DFT results

According to r²SCAN+rVV10 and r²SCAN, orthorhombic LaInTe₂ (space group Amm2, no. 38) has an elastic tensor component C11 of 84.5 GPa, an elastic tensor component C12 of 41.0 GPa, an elastic tensor component C13 of 30.4 GPa, an elastic tensor component C22 of 89.5 GPa, an elastic tensor component C23 of 25.6 GPa and an elastic tensor component C33 of 100 GPa. According to r2SCAN meta-GGA, cubic iron monosilicide (FeSi) (space group Pm3̄m, no. 221) (calculated at 600 K) (remark: metallic, and in good metals electrons carry most of the heat; by r2SCAN, their part is 59 W/(m K) at 300 K; the lattice part leaves out scattering by electrons, so may be too high) has a κ_L of 19 W m⁻¹ K⁻¹, an isotopically pure lattice thermal conductivity of 20 W m⁻¹ K⁻¹, a lattice thermal conductivity of a polycrystal with 100 nm grains of 16 W m⁻¹ K⁻¹, a lattice thermal diffusivity of 5.0 mm²/s, an isochoric heat capacity per unit volume of 3.89 MJ/(m³ K) and an anharmonic linewidth/frequency (heat-capacity-weighted, %) of 1.3. According to r²SCAN+rVV10, trigonal CdZnSe₂ (space group P3m1, no. 156) has a c_v at 298 K of 0.284 kJ/(kg K). At the r²SCAN and r²SCAN+rVV10 level, tetragonal MgCdSn₂P₄ (space group I4̄, no. 82) (remark: signs depend on the cell's orientation) shows a r63^ion of 0.49 pm/V, a r41^ion of 0.41 pm/V, a r13^ion of 0.00 pm/V and a r51^ion of 0.01 pm/V. At the r2SCAN meta-GGA level, triclinic Lu₄Zr₃O₁₂ (space group P1, no. 1) shows a largest phonon frequency in the Brillouin zone of 728 1/cm, a highest zone-centre LO frequency of 725 1/cm, a mean phonon frequency of 338 1/cm, a Debye temperature θ_D from the average phonon frequency of 647 K, a largest gap in the vibrational density of states (VDOS) of 23 1/cm and a zero-point energy of 62.8 meV/atom. According to r2SCAN meta-GGA, clathrate-I Ba₄Au₃Si₂₀ (remark: without LO-TO splitting) has a top zone-centre optical mode of 428 1/cm. At the HSE06 + SOC level, electrons in the conduction band of cubic germanium(II) telluride (space group Fm3̄m, no. 225) shows a maximum power factor per unit relaxation time (PF/τ) at 300 K of 47 ×10¹⁰ W/(m K² s), a maximum power factor per unit relaxation time (PF/τ) at 600 K of 190 ×10¹⁰ W/(m K² s) and a maximum power factor per unit relaxation time (PF/τ) at 900 K of 380 ×10¹⁰ W/(m K² s). According to r2SCAN meta-GGA, orthorhombic Y₃ScO₆ (space group Cmc2₁, no. 36) has a phonon free energy F_ph(50 K) of 61 meV/atom, a phonon free energy F_ph(100 K) of 60 meV/atom, a phonon free energy F_ph(200 K) of 51 meV/atom, a phonon free energy F_ph(298 K) of 35 meV/atom, a phonon free energy F_ph(600 K) of -53 meV/atom and a phonon free energy F_ph(1000 K) of -225 meV/atom.